Simulation summary

monoclinic hafnium oxide, N–C defect pair (N_{O}–C_{O}), energetically preferred configuration in each charge state by hybrid DFT (HSE06) (remark: the supercell may bias an open shell's anisotropy; not checked against measurements) -> ΔE^f (q = +2, E_F = E_v, hydrostatic, ΔV/V_0 = -1.5%) 30 meV, ΔE^f (q = +2, E_F = E_v, hydrostatic, ΔV/V_0 = +1.5%) -69 meV, change in defect formation energy at -2% biaxial strain in the (001) plane for charge state +2, with the Fermi level at the VBM 19 meV, change in defect formation energy at +2% biaxial strain in the (001) plane for charge state +2, with the Fermi level at the VBM -137 meV, strain-induced shift in formation energy for charge state q = +2 with E_F at the valence band maximum, uniaxial stress along [100], ε = -1% -2 meV, strain-induced shift in formation energy for charge state q = +2 with E_F at the valence band maximum, uniaxial stress along [100], ε = +1% -12 meV